DFT results

We ran PBEsol on Hf2Pd [I4/mmm] and found that its electronic density of states near the Fermi level (within about 0.2 eV) is 0.594 states/eV per atom, its mean magnitude of the group velocity on the Fermi surface is 4.842 10⁵ m/s, its direction-averaged ωp is 4.772 eV, its ωp (basal plane) is 4.817 eV, its intraband plasma energy for polarisation parallel to the c axis is 4.681 eV and its direction-averaged ρλ is 12.10 10⁻¹⁶ Ω m².
We ran vdW-DF-C09 on SrAuAs [P63/mmc, no. 194] (-1.5% biaxial strain in the (10-10) plane) and found that its atomic volume is 23.9 Å³/atom.
We ran TPSS on ordered SrHf0.5Zr0.5O3 [I4/m, no. 87] and found that its directional harmonic mean hole mass ⟨1/mh*⟩⁻¹ is 2.313 m0.
We ran GLLB-SC on PbHgS2 [R3m, no. 160] and found that its conduction-band effective mass is 0.24 m0.
When Ga2NSb [Cm] is calculated with PET-MAD-S 1.6 (machine-learned potential), the atomic volume is 18.6 Å³/atom.
We ran PBEsol on TaW [Cmmm, no. 65] (remark: doubtful: it includes the strain energy of another functional's geometry) and found that its energy relative to the Amm2 phase is 7.12 meV atom⁻¹.
We ran LAK on InWO3 [Pm-3m, no. 221] (+1.5% uniaxial strain along [001]) (remark: doubtful) and found that its electronic density of states near the Fermi level (within about 0.2 eV) is 0.238 states/eV per atom.
When manganese sulfide [Fm-3m, no. 225] is calculated with PBE (remark: not the ground state), the magnetization M is 2.12 μB per atom.
We ran MACE-MPA-0 (machine-learned potential) on MnFe3Pt2Pd2 [Pmmm, no. 47] and found that its atomic volume is 14.1 Å³/atom.
When Al3P2As [P3m1, no. 156] (-1.5% uniaxial strain along [0001]) is calculated with SevenNet-0 (machine-learned potential), the E(ε) − E(0) is 1.800 meV atom⁻¹ and the uniaxial stress (+ tensile, − compressive) is -1.750 GPa.
When CdHgZnS3 [P3m1, no. 156] is calculated with Stillinger-Weber (force field) (remark: without LO-TO splitting), the maximum zone-center phonon frequency (no LO-TO splitting) is 444 1/cm.
We ran PET-OMat-S (machine-learned potential) on YSc2In2N5 [R3m, no. 160] (R3m order with 12% unlike pairs) and found that its formation energy per atom is -1.01 eV per atom.